First-principles data

When the (11-20) surface of ErTlSe2 (R-3m) (4.1 Å film) is calculated with HSE06, the theoretical E_g is 2.75 eV.